PBEsol+DMFT predicts that Mo<sub>2</sub>S<sub>8</sub>SnW (P-6m2, no. 187) has a calculated band gap of 0.00 eV.